Q: What does HSE06 hybrid DFT give for Cd1 Cl4 Cu2 [I-42m] (constrained to the Cu2ZnCl4 lattice)?
A: The computed minimum vertical band gap is 2.575 eV.

Task: estimate the r2SCAN meta-GGA result for Rb1 Ru1 S2 [C2/c].
Answer: cell length a 7.185 Å, lattice parameter b 11.55 Å, c 5.465 Å, mass per unit volume 3.969 g/cc, mean nearest-neighbour (NN) spacing 2.538 Å and angle between the a and c axes of the conventional cell 112.4 °

Q: What does DFT (PBEsol) give for C1 Ga2 V6 [I4/mmm]?
A: The average volume per atom is 12.6 A^3/atom.

Task: estimate the r2SCAN meta-GGA result for Ag2 As1 F5 O1 [Imm2].
Answer: absorption edge at α = 10 μm⁻¹ 5.729 eV, reflectance (589 nm) 5.504 %, n at 589 nm 1.612, absorption index k at 589 nm 0.027, n at 193 nm 1.747 and absorption index k at 193 nm 0.260

Task: estimate the r2SCAN+rVV10 result for LiNbO3-type ZnPbO3 [R3c].
Answer: average volume per atom 12.1 A^3/atom

Task: estimate the DFT (PBEsol) result for BaCuO2 [Cmmm] (+0.8% uniaxial strain along [010]).
Answer: average volume per atom 14.9 A^3/atom

Q: What does DFT (PBEsol) give for Cd4 Hg1 Mg1 Se4 Te2 [Pmm2] (pressurized to 4.5 GPa)?
A: The average volume per atom is 27.6 A^3/atom.

Task: estimate the r2SCAN meta-GGA result for Cu2 Ga1 Te4 Zn1 [I-4] (ε_[100] = -0.5%, uniaxial).
Answer: electronic density of states near the Fermi level (within about 0.2 eV) 0.438 states/eV per atom, strain-induced change in total energy 0.130 meV atom⁻¹ and σ (uniaxial, tension positive) -0.313 GPa

Task: estimate the optB88-vdW result for YC [P63/mmc].
Answer: average volume per atom 16.6 A^3/atom

Task: estimate the r2SCAN+rVV10 result for KMgBiI6 [P312] (+1% biaxial strain in the (0001) plane).
Answer: strain-induced change in total energy 0.813 meV atom⁻¹ and average in-plane stress (tensile positive) 0.318 GPa

Q: What does r2SCAN meta-GGA give for As4 In7 P2 Sb1 [R3m] (pressurized to 4 GPa)?
A: The average volume per atom is 26.9 A^3/atom.

Task: estimate the revPBE0 result for Ge3 O8 Pb5 [I4mm].
Answer: computed bandgap 2.33 eV